First-principles data

We ran DFT (r2SCAN) on Sn on N's site in TaN in P-6m2 (remark: not checked against measurements; may not be converged with the cell's size) and found that its solution energy (against bulk Sn and N2) is 12.51 eV.

When an additional lanthanum atom in the amorphous Y2O3 matrix (charge state q = +3, electron chemical potential at midgap, average over the cells' most stable sites) is calculated with DD-PBE0 on r2SCAN geometries (remark: not checked against measurements; a learned potential made the glass; the glass settled further in some cells; this method may prefer other sites), the solution energy (against a free La atom) is -9.94 eV.

We ran PBEsol on r2SCAN geometries on the aluminum interstitial (Al_i) in Ni2Si in Pnma, no. 62 (remark: not checked against measurements; it pushes an atom of Si off its site) and found that its solution energy (against bulk Al) is 3.06 eV.

We ran RPBE on r2SCAN geometries on Be on Hf's site in HfN in Fm-3m (remark: not checked against measurements) and found that its solution energy (against bulk Be and bulk Hf) is 2.12 eV.

We ran HSE06 on r2SCAN geometries on interstitial Ag in a bond-switching model of normal-density amorphous SiO2 (charge state q = -1, electron chemical potential at midgap, average over the cells' most stable sites) (remark: not checked against measurements; the glass is a bond-switching model) and found that its solution energy (against a free Ag atom) is 2.13 eV.

We ran PBEsol on r2SCAN geometries on an interstitial Sc in fluorinated silica glass (SiOF) containing 7% F (charge state q = +1, electron chemical potential at midgap, average over the cells' most stable sites) (remark: not checked against measurements; the glass is a bond-switching model) and found that its solution energy (against bulk Sc) is -0.72 eV and its solution energy (against a free Sc atom) is -5.25 eV.

When Sb on Ru's site in RuAl in Pm-3m (rich limits set by the pure elements or spontaneous vacancies, ignoring other compounds) is calculated with PBEsol on r2SCAN geometries (remark: not checked against measurements; may not be converged with the cell's size), the solution energy (Ru-rich, Sb from bulk Sb) is 1.50 eV and the solution energy (Al-rich, Sb from bulk Sb) is 0.24 eV.

We ran PBEsol on r2SCAN geometries on interstitial Ta in NbC in Fm-3m (remark: not checked against measurements; the ideal crystal is unstable in this method; it pushes an atom of Nb off its site) and found that its solution energy (against bulk Ta) is 10.23 eV.

We ran r2SCAN+rVV10 on rescaled r2SCAN geometries on one chlorine atom captured by a single vacancy in V in Im-3m, no. 229 (Cl coordination: 10 V, incl. E_f(vacancy), Cl source: Cl2 gas) (remark: not checked against measurements; run without spin, though r2SCAN would give the crystal moments) and found that its solution energy (without zero-point energy) is 0.79 eV and its solution energy (with zero-point energy from r2SCAN) is 0.80 eV.

We ran RPBE on r2SCAN geometries on a substitutional niobium impurity at the tantalum site (Nb_Ta) in Ta2C in P-3m1, no. 164 (remark: not checked against measurements) and found that its solution energy (against bulk Nb and bulk Ta) is 0.15 eV.

We ran RPBE on rescaled r2SCAN geometries on the phosphorus interstitial (P_i) in Ti2N in P4_2/mnm, no. 136 (most stable site, P replaces N and kicks it off its lattice site, P bonded to 6 Ti, displaced N off-lattice, P from PH3 releasing H2) (remark: not checked against measurements; the lowest interstitial has a host atom off its site, which may take a high barrier to reach; in the undisturbed crystal it would dissolve less, bind to vacancies more strongly and perhaps move faster) and found that its solution energy (without zero-point energy) is 0.85 eV and its solution energy (with zero-point energy from r2SCAN) is 0.70 eV.

When the sodium interstitial (Na_i) in NbN in P-6m2, no. 187 is calculated with RPBE on r2SCAN geometries (remark: not checked against measurements; a structure wasn't relaxed in its final electronic state), the solution energy (against bulk Na) is 10.02 eV.

When a substitutional platinum impurity at the aluminum site (Pt_Al) in AlSc in Pm-3m, no. 221 is calculated with PBEsol on r2SCAN geometries (remark: not checked against measurements), the solution energy (against bulk Pt and bulk Al) is -1.23 eV.

We ran DFT (r2SCAN) on Mg on V's site in VN in P-6m2 (remark: not checked against measurements; a structure wasn't relaxed in its final electronic state) and found that its solution energy (against bulk Mg and bulk V) is 3.01 eV.

When a substitutional bismuth impurity at the carbon site (Bi_C) in TiC in Fm-3m, no. 225 is calculated with DFT (r2SCAN) (remark: not checked against measurements), the solution energy (against bulk Bi and diamond) is 8.35 eV.

We ran optB86b-vdW on r2SCAN geometries on Cd on Ta's site in Ta2AlC in P63/mmc (remark: not checked against measurements) and found that its solution energy (against bulk Cd and bulk Ta) is 3.32 eV.

When oxygen trapped by the zirconium vacancy in ZrB2 in P6/mmm, no. 191 (oxygen absorbed from gaseous O2 at a site bordered by 2 B, counting the cost of creating the vacancy by moving one Zr to its elemental phase) is calculated with RPBE on rescaled r2SCAN geometries (remark: not checked against measurements), the solution energy (without zero-point energy) is 4.98 eV and the solution energy (with zero-point energy from r2SCAN) is 5.03 eV.

When an additional zinc atom in the amorphous MgSiO3 matrix (charge state q = +2, electron chemical potential at midgap, average over the cells' most stable sites) is calculated with HSE06 on r2SCAN geometries (remark: not checked against measurements; a learned potential made the glass), the solution energy (against a free Zn atom) is -1.97 eV.

When a substitutional germanium impurity at the silicon site (Ge_Si) in NiSi2 in Fm-3m, no. 225 is calculated with PBEsol on r2SCAN geometries (remark: not checked against measurements), the solution energy (against bulk Ge and bulk Si) is 0.49 eV.

When Co on Ir's site in IrSi in Pnma (rich limits set by the pure elements or spontaneous vacancies, ignoring other compounds) is calculated with DFT (r2SCAN) (remark: not checked against measurements), the solution energy (Ir-rich, Co from bulk Co) is 0.58 eV and the solution energy (Si-rich, Co from bulk Co) is -0.89 eV.

We ran DFT (r2SCAN) on a substitutional silver impurity at the aluminum site (Ag_Al) in AlOs in Pm-3m, no. 221 (element-rich limits at μi = μi(pure element) or where a vacancy formation energy reaches zero, other compounds neglected) (remark: not checked against measurements) and found that its solution energy (Os-rich, Ag from bulk Ag) is 2.85 eV and its solution energy (Al-rich, Ag from bulk Ag) is 3.74 eV.

When the oxygen interstitial (O_i) in AlTi2N in P6_3/mmc, no. 194 (most stable position, O coordination: 3 Al + 2 Ti, O precursor: H2O, by-product: H2) is calculated with r2SCAN+rVV10 on rescaled r2SCAN geometries (remark: not checked against measurements), the solution energy (without zero-point energy) is -1.41 eV and the solution energy (with zero-point energy from r2SCAN) is -1.63 eV.

When an extra La atom in porous organosilicate glass (SiCOH) with two methyl groups to three Si (charge +2, Fermi level at mid-gap, mean over cells' lowest sites) is calculated with r2SCAN+rVV10 on r2SCAN geometries (remark: not checked against measurements; the glass is a bond-switching model), the solution energy (against bulk La) is 0.64 eV and the solution energy (against a free La atom) is -3.57 eV.

When Zn on Nb's site in NbSi2 in P6222 is calculated with DFT (r2SCAN) (remark: not checked against measurements), the solution energy (against bulk Zn and bulk Nb) is 3.97 eV.